CaSnO3 in R-3, -2% biaxial strain in the (0001) plane by DFT-PBEsol => total (electronic + ionic) dielectric constant 10.5; vs lab value: unstrained CaSnO3 (perovskite, Pnma): static permittivity 14 (ceramic, 293 K, at 1 MHz)
F₆InTa in R3̄ by DFT (r2SCAN) => total (electronic + ionic) dielectric constant 9.1